First-principles data

When ScZrAg4Ga2 (space group P-6m2) is calculated with DFT-PBEsol (remark: without LO-TO splitting), the highest phonon wavenumber at q = 0 (without LO–TO splitting) is 212 1/cm.
We ran HSE06+D3(BJ) on IF (space group P21/c) (remark: doubtful: it includes the strain energy of another functional's geometry) and found that its formation enthalpy is -1.1 eV atom⁻¹.